Crystal & Symmetry & System & Method & Remark & Ionization energy [eV] \\
\hline
Pt2SSe2Te & P21 & sheet, 1 layer & HSE12+SOC & doubtful & 6.3 \\
monoclinic F1 La2 N1 Se1 & C2/m & (110) surface plane, film 7.6 angstroms in thickness & DFT-r2SCAN & doubtful: the cells may differ in a second way, such as a distortion that only some of them made, so their differences needn't come from the stated change & 3.6 \\
orthorhombic As1 Li1 Rb2 & Cmcm & (010) surface plane, film 8.2 angstroms in thickness & rMS-RPBEl & - & 1.1 \\
monoclinic Rb1 S1 Tl1 & C2/m & (110) surface plane, film 8.4 angstroms in thickness & DFT (LDA) & - & 3.5 \\
ordered Hg$_{0.5}$Zn$_{0.5}$S & - & slab model of the (100) surface, thickness t ≈ 10 Å (ordered-cell indices), Se substitution at the outermost S sites & DFT-r2SCAN & - & 5.9 \\
rhombohedral ordered CdS$_{0.6}$Te$_{0.4}$ & R3m & (11$\bar{2}$0) surface plane, film 4.3 angstroms in thickness & DFT-HSE06 & - & 6.2 \\
In3Ga2As2Sb3 & R3m & (11-20) surface, 8.8 Å film & HISS & - & 5.3 \\
AlBN2 & R3m & (11-20) surface, 5.7 Å film & DFT-PBEsol & - & 5.3 \\
monoclinic Ga2 O7 V2 & C2/m & (110) surface plane, film 14.6 angstroms in thickness & DFT-r2SCAN & - & 4.7 \\
HgZn4S3Se2 & Imm2 & (010) surface, 7.9 Å film & vdW-DF-cx & - & 5.7 \\
monoclinic In5 N2 P3 & Cm & (010) surface plane, film 7.8 angstroms in thickness & optB88-vdW & - & 5.3 \\
Pt3 S4 Se1 Te1 & - & neutral missing sulfur atom (site 2 of 2) in a sheet, simulation box of 36 atoms & r2SCAN+rVV10 & doubtful & 5.4 \\
CdZn3S3Te & Cm & (010) surface, 9.9 Å film & BEEF-vdW & - & 5.8 \\
tetragonal Cd4 Fe1 O1 Se4 & I$\bar{4}$ & (100) surface plane, film 18.1 angstroms in thickness & DFT-HSE06 & - & 6.1 \\
monoclinic Cu1 Ga1 Se3 Zn1 & Cm & (010) surface plane, film 4.0 angstroms in thickness & DFT-PBEsol & - & 5.1 \\
orthorhombic As2 Ba1 Ca1 Zn1 & Cmc2$_1$ & (110) surface plane, film 16.7 angstroms in thickness & DFT-HSE06 & - & 3.1 \\
KAuSe & Cmcm & (100) surface, 9.7 Å film & DFT-PBEsol & - & 4.4 \\
CaSn2Se3 & C2/m & (010) surface, 12.7 Å film & DFT-HSE06 & - & 5.1 \\
trigonal N3 Sc1 Y2 & P$\bar{3}$m1 & (11$\bar{2}$0) surface plane, film 6.7 angstroms in thickness & DFT-r2SCAN & - & 3.1 \\
cubic F6 Ge1 Sr1 & Fm$\bar{3}$m & (110) surface plane, film 8.9 angstroms in thickness & r2SCAN+SOC & - & 8.1 \\
rhombohedral F6 Rb1 Ru1 & R$\bar{3}$m & (11$\bar{2}$0) surface plane, film 3.9 angstroms in thickness & DFT-HSE06 & - & 9.5 \\
trigonal Bi1 Cl6 Cs1 Mn1 & P312 & (11$\bar{2}$0) surface plane, film 3.4 angstroms in thickness & DFT-PBEsol & - & 5.5 \\
monoclinic Al3 In2 P4 Sb1 & Cm & (010) surface plane, film 4.1 angstroms in thickness & DFT-PBEsol & - & 5.6 \\
H2 I1 Na3 & - & slab model of the (100) surface, with a thickness of about 9 Å, orientation given in the ordered crystal's own axes & PBEsol+D3(BJ) & - & 4.8 \\
monoclinic Ag2 Ga2 S1 Se3 & C2 & (100) surface plane, film 16.3 angstroms in thickness & DFT-HSE06 & - & 6.8 \\
monoclinic ordered Sb$_2$S$_{0.5}$Te$_{2.5}$ & Cm & 2D sheet, 2 monolayers & rVV10 & doubtful & 4.8 \\
tetragonal As1 Cd1 Cs1 & P4/nmm & (100) surface plane, film 6.9 angstroms in thickness & DFT-r2SCAN & - & 3.1 \\
trigonal C1 F2 N2 Sr2 & P$\bar{3}$m1 & (11$\bar{2}$0) surface plane, film 4.0 angstroms in thickness & HISS & - & 5.7 \\
trigonal Cl6 Na1 Rb2 Rh1 & P$\bar{3}$m1 & (10$\bar{1}$0) surface plane, film 6.0 angstroms in thickness & DFT (LDA) & - & 5.3 \\
tetragonal Ba2 Se3 & I4$_1$md & (110) surface plane, film 10.7 angstroms in thickness & DFT-PBEsol & - & 4.7 \\
I3 Y1 & - & neutral missing iodine atom (2-fold site) in a sheet, simulation box of 32 atoms & DFT-PBEsol & - & 4.1 \\
monoclinic Re1 S6 Ta1 W1 & Cm & 2D sheet, 1L nanosheet & r2SCAN+D3(BJ) & - & 5.9 \\